Simulation summary

[PBE] GeHfN2O (Cm, No. 8): electron band mass = 0.51 m_0
[PBE+D3(BJ)] ordered InSe0.5S0.5 (R3m, No. 160): electron band mass = 0.10 m_0
[PBEsol] Mg2H4MoWO10 (P1, No. 1) (remark: doubtful): electron band mass = 5.00 m_0
[PBE+D3(BJ)] ordered Hf0.75Zr0.25Se2 (P-3m1, No. 164), sheet, 2L: electron band mass = 0.32 m_0
[PBEsol] WMoZnCdO8 (P2, No. 3) (remark: doubtful): electron band mass = 1.96 m_0
[PBEsol] GaAl5N4AsP (P3, No. 143): electron band mass = 0.19 m_0
[PBEsol] Al3Ga2AsSb4 (Cm): electron band mass = 0.05 m_0
[r²SCAN+D3(BJ)-ATM] NbTaLi2O6 (R-3, No. 148): electron band mass = 0.66 m_0
[r²SCAN+rVV10] BN (P-6m2, No. 187), sheet, number of layers: 1: electron band mass = 0.93 m_0
[PBEsol] Ga5P2As3 (Imm2): electron band mass = 0.06 m_0
[PBEsol] BaSrZrTiO6 (Pmmm): electron band mass = 0.58 m_0
[GFN1-xTB (tight binding)] ordered Mo0.25W0.75Se3 (P4, No. 75): electron band mass = 0.78 m_0
[PBE+D3(BJ)] MgGeO3 (Cm) (remark: doubtful: the gap is so narrow that the bands may be inverted): electron band mass = 0.23 m_0
[rev-vdW-DF2] BiSb5Te9 (Cm), sheet, 2 layers: electron band mass = 0.08 m_0
[PBEsol+D3] Ge3SnSi2N8 (Pm): electron band mass = 0.32 m_0
[revPBE+D3] Sb2Te3 (R-3m, No. 166), sheet, number of layers: 1: electron band mass = 0.10 m_0
[PBE+D3] ordered KI0.75Cl0.25 (Im-3m, No. 229): electron band mass = 0.31 m_0
[LDA] TiZrAl4O10 (Amm2, No. 38): electron band mass = 3.64 m_0
[LDA] Pb2Si3C5 (C2): electron band mass = 0.31 m_0
[PBE+D3(BJ)] ordered W0.25Mo0.75S2 (Cm, No. 8), sheet, 2L: electron band mass = 0.90 m_0
[PBE] Sn2ZnMgO6 (R3, No. 146): electron band mass = 0.23 m_0
[PBE+D3(BJ)] LiO4I (I41/a): electron band mass = 0.47 m_0
[SCAN] HgCuLiI4 (P222, No. 16) (remark: doubtful): electron band mass = 0.28 m_0
[PBEsol] ordered Sn0.25Si0.75O2 (C2, No. 5): electron band mass = 0.75 m_0
[PBE+D3(BJ)] In6Se3TeS2 (Cm, No. 8): electron band mass = 0.09 m_0
[PBEsol+D3] brucite MgH2O2, sheet, 5L (remark: doubtful): electron band mass = 0.61 m_0
[r2SCAN] AlInO3 (R3, No. 146): electron band mass = 0.31 m_0
[mBJ] B6N3As2P (P31m, No. 157): electron band mass = 0.29 m_0
[RPBE] WSnO5 (Pmc21, No. 26): electron band mass = 0.47 m_0
[PBE+D3(BJ)] InScSe3 (P3m1, No. 156): electron band mass = 0.18 m_0
[optB88-vdW] Sn2ZrHfS8 (Pm, No. 6): electron band mass = 0.74 m_0
[rev-vdW-DF2] GeBi2Te4 (R-3m): electron band mass = 0.12 m_0